First-principles data

* rhombohedral Pt₃Te₂ (0001) surface (space group R32, no. 155), d_slab = 10.6 Å: r2SCAN meta-GGA electronic density of states near the Fermi level (within about 0.2 eV) 0.492 states/eV per atom
* Ca2Sc2AlSe6 (space group C2/m): HSE06 hybrid DFT atomic volume 24.2 A^3/atom
* trigonal Mo₂WTaC₄ (space group P3m1, no. 156), N_C (next to 3 Ta and 3 W), 1 out of 16: HSE06 hybrid DFT electronic density of states near the Fermi level (within about 0.4 eV) 0.235 states/eV per atom
* NiAs-type titanium monoselenide (space group P6₃/mmc, no. 194), Cd_Ti, 1 out of 18: HSE06 hybrid DFT electronic density of states near the Fermi level (within about 0.4 eV) 0.493 states/eV per atom
* CsCl-type CuBe (110) surface, d_slab = 3.8 Å: r2SCAN meta-GGA nearest-neighbor distance averaged over all atoms 2.244 Å, extent of the slab's atomic coordinates along the surface normal 2.138 Å, minimum distance between any two atoms 2.244 Å
* rhombohedral Sc₈CN₃ (space group R3̄m, no. 166): DFT (PBEsol) electronic density of states near the Fermi level (within about 0.4 eV) 0.689 states/eV per atom
* orthorhombic In₂Au₅Pd (space group Pbam, no. 55), Sn_In, 1 out of 8: r2SCAN meta-GGA a 5.850 Å, b 11.96 Å, cell parameter along the c axis 4.118 Å, average distance from the dopant site to its 12 nearest neighbors 2.957 Å, volumetric strain based on volume per atom 0.363 %
* monoclinic Al₂BP₃ (space group Cm, no. 8): HSE06 hybrid DFT theoretical largest eigenvalue gap in the neighborhood of the Fermi level 1.648 eV, theoretical energy gap between occupied and unoccupied states 1.648 eV